Simulation summary

junction between CdTe and InSb (substrate: InSb(110))
functional: HSE06 + SOC
valence-band edge of CdTe above that of InSb: -0.709 eV
calculated band gap Eg of CdTe: 1.27 eV
calculated band gap Eg of InSb: 0.0771 eV
experiment: the interface of InSb with CdTe: valence band offset = 0.87 eV (in size, (100) face, room temperature deposit, not ordered, abrupt interface, soft X-ray photoemission)